compound & symmetry & case & theory & result \\
\hline
L12-ordered CrPt$_3$ (311) & - & 3.5 Å film & HSE06 hybrid DFT & electronic DOS in a window of about ±0.2 eV centered on the Fermi energy 0.425 states/eV per atom; spin polarization near the Fermi level 35.25 % \\
cubic Y$_2$ZnAl & Fm-3m & neutral Zn$_{\mathrm{Al}}$ center, 32-atom cell & HSE06 hybrid DFT & electronic DOS in a window of about ±0.4 eV centered on the Fermi energy 0.498 states/eV per atom \\
trigonal HfTaGaC & P-3m1 & - & r2SCAN meta-GGA & lattice parameter a 3.196 angstrom; cell parameter along the c axis 13.68 angstrom \\
Ba4CaZn & P4/mmm & (110) surface, 8.7 Å film & r2SCAN meta-GGA & vacuum work function 2.35 eV \\
orthorhombic Au$_3$Sb$_2$ & Ibam & Ga$_{\mathrm{Sb}}$ center, 1 in 12 & PET-MAD-S 1.6 (machine-learned potential) & substitutional energy -0.37 eV \\
trigonal MgLaNi$_2$Si$_2$ & P-3m1 & neutral Vac$_{\mathrm{Si}}$ center, 24-atom cell & r2SCAN meta-GGA & average outward displacement of the defect's nearest neighbors 0.312 angstrom; maximum atomic displacement in the host lattice 0.509 angstrom \\
tetragonal Hf$_2$PdGe$_2$ (100) & P4/mbm & 13.1 Å film & HSE06 hybrid DFT & vacuum work function 3.53 eV \\
tetragonal Hf$_5$Al$_{11}$ & P4mm & Zn$_{\mathrm{Al}}$ center (site 2 of 7), 1 in 22 & OFR2 & electronic DOS in a window of about ±0.4 eV centered on the Fermi energy 0.360 states/eV per atom \\